Simulation summary

When PbCdCs2Br3Cl3 [R3m, No. 160] (1 + 1 superlattice) is calculated with PBE0@PBE, the computed energy band gap is 3.7 eV.
We ran DFT (PBE) on LiAgTi2 [P4mm, No. 99] and found that its density of states within about 0.4 eV of the Fermi energy is 0.624 states/eV per atom and its largest normal-mode wavenumber at the simulation cell's Brillouin-zone center is 335.2 1/cm.
When VTiMo2Si4 [Pmm2, No. 25] is calculated with DFT (r2SCAN), the density of states within about 0.4 eV of the Fermi energy is 0.552 states/eV per atom.
When WSiC2 [P63mc, No. 186] is calculated with DFT-LDA, the ρ is 8.665 g cm⁻³, the average nearest-neighbour interatomic distance is 1.915 angstrom, the unit cell dimension a is 3.068 angstrom, the unit cell dimension c is 11.09 angstrom and the mean separation ⟨d⟩ between tungsten and its 4 closest neighbors is 2.029 angstrom.
When cubic perovskite AlLaO3 is calculated with HSEsol, the computed energy band gap is 4.8 eV. In experiments on AlLaO3 (perovskite), the band gap is 5.6 eV (d-state bandgap).
We ran SevenNet-l3i5 (machine-learned potential) on Mg2TeSe [P4/mmm, No. 123] (3 + 3 superlattice) and found that its E_f is -1.0 eV per atom.
We ran rSCAN on CoFeBeSi [F-43m, No. 216] (remark: doubtful) and found that its density of states within about 0.4 eV of the Fermi energy is 0.465 states/eV per atom.
We ran DFT (PBEsol) on AlIn3P4 [Cm, No. 8] and found that its mean separation ⟨d⟩ between phosphorus and its 4 closest neighbors is 2.501 angstrom.
We ran rev-vdW-DF2 on a 2D form of HgGeSe2 (remark: doubtful) and found that its VBM depth below vacuum is 5.6 eV.
We ran DFT (PBE) on NiCoB2 [Amm2, No. 38] and found that its density of states within about 0.4 eV of the Fermi energy is 0.458 states/eV per atom.
We ran DFT (PBE) on AlNiCuTi [P4mm, No. 99] and found that its net magnetic moment μ is 0.1 μB/atom.
We ran revPBE on Ni2BaAs2 [C2/m, No. 12] (remark: doubtful: it includes the strain energy of another functional's geometry) and found that its E_f is -0.6 eV per atom.
We ran MS2 on hexagonal LaBr3 [P63/m] and found that its E_f is -2.2 eV per atom. In the lab, it shows a formation enthalpy of -907.2 kJ/mol.
When CuAu-ordered Ga2SbAs [P-4m2] (1 + 1 superlattice) is calculated with DFT (PBEsol) (remark: doubtful), the G_H is 32.14 GPa, the Young's modulus E in the Hill approximation is 81.55 GPa, the Hill-averaged Poisson ratio is 0.269, the H_V (empirical estimate) is 4.853 GPa, the speed of sound (longitudinal, polycrystalline) is 4.314 km/s and the aggregate shear-wave velocity V_S is 2.426 km/s.
We ran PET-OMAD-S (machine-learned potential) on InScN2 [P3m1, No. 156] (4 + 4 superlattice) and found that its volume is 14 Å^3/atom.
When MgScAu6 [P-3m1] (2 + 2 superlattice) is calculated with DFT (r2SCAN), the volume is 18 Å^3/atom.